H abstraction from CH3CH2OH* to give CH3CH2O* and H* on Mo(110) bearing 1.7 PhEt per nm², 1.75 nm² cell, PhEt: ethylbenzene | harmonic transition-state theory on RPBE//rev-vdW-DF2 (remark: the search may have missed a lower arrangement of the layer; any barrier to entering the layer is left out) | log10 of the reactive sticking coefficient at 300 °C, neglecting site blocking by the layer: -7.1
the reaction N2H4* → 2 NH2* on Ru(0001) precovered with 1.9 (MeCp) per nm², 1.59 nm² cell | harmonic transition-state theory on optB88-vdW//rev-vdW-DF2 (remark: the same calculation in rev-vdW-DF2 missed its lab check on clean surfaces' barriers; any barrier to entering the layer is left out) | log10 of the reactive sticking coefficient at 300 °C, neglecting site blocking by the layer: 0.0